InP (F-43m), ordered alloy with C on 1 of 8 P sites, neutral In8P7C cell of symmetry F-43m, in shear on (111) along [11-2], other stresses relaxed
functional: GGA-PBEsol
remark: not checked against measurements; earlier instabilities weren't tested
τ_ideal (true shear stress, first peak): 3.66 GPa
critical engineering shear strain at the stress peak: 31.5 %
relative change in theoretical shear strength compared with the undoped material: -7.9 %